DFT results

La2CoMnO6 [C2/m] was studied in r²SCAN+U, where its E_form equals -2.84 eV/atom.
KInP2S7 [C2] was studied in r2SCAN meta-GGA, where its E_form equals -0.64 eV/atom.
Within GGA-PBEsol, W2Mo2TcN3 [P3m1] is found to have an E_form of -0.43 eV/atom.
BaDy2NiO5 [Pnma] was studied in r²SCAN+U, where its E_form equals -3.17 eV/atom.
Within r2SCAN meta-GGA, K2Pd3Se4 [Fmmm] is found to have an E_form of -0.81 eV/atom.
Within r2SCAN meta-GGA, LiAuF4 (lithium tetrafluoroaurate) [C2/c] is found to have an E_form of -1.90 eV/atom.
ScAu4Sn4 [P3m1] was studied in r2SCAN meta-GGA, where its E_form equals -0.28 eV/atom.
Within r²SCAN+U, NaLaNiRuO6 [C2/c] is found to have an E_form of -1.97 eV/atom.
Within r2SCAN meta-GGA, KAgMoS4 [I-4] is found to have an E_form of -0.75 eV/atom.
RbAlO2 (rubidium aluminate) [Fd-3m] was studied in r²SCAN+rVV10, where its E_form equals -2.81 eV/atom.
Within r2SCAN meta-GGA, LaPt5Ge [R-3m] is found to have an E_form of -0.72 eV/atom.
Within GGA-PBE, Ta3B7 [P6/m] is found to have an E_form of -0.63 eV/atom.
GaGe2As [Pmm2] was studied in r2SCAN meta-GGA, where its E_form equals -0.21 eV/atom.
Within r²SCAN+U, NaFeAs2O7 [C2] is found to have an E_form of -1.65 eV/atom.
Within r²SCAN+D4, tellurite (tellurium dioxide) is found to have an E_form of -1.10 eV/atom. Experiment gives it a formation enthalpy of -77.1 kcal/mol (tellurite).
Within r2SCAN meta-GGA, NiZnB [Cmcm] is found to have an E_form of -0.14 eV/atom.